Calculated properties

We ran RPBE on Ru diffusion along the Σ3 (111)[1-10] symmetric tilt grain boundary in bcc Mo (remark: the same calculation in r2SCAN missed its lab check) and found that its energy of the segregated solute minus that at its most stable site in bulk Mo is -1.07 eV.